Simulation summary

| formula | space group | functional | calculated band gap [eV] |
|---|---|---|---|
| CsCuGeTe3 | P4cc | hybrid DFT (HSE06) | 1.38 |